First-principles data

ordered InTe$_{0.5}$Se$_{0.25}$S$_{0.25}$ in Cm by DFT-PBEsol (remark: doubtful: the gap is so narrow that the bands may be crossed or inverted) => calculated band gap 0.12 eV
Al2PAs in R3m, +0.5% biaxial strain in the (0001) plane by HSE06@PBE => calculated band gap 2.09 eV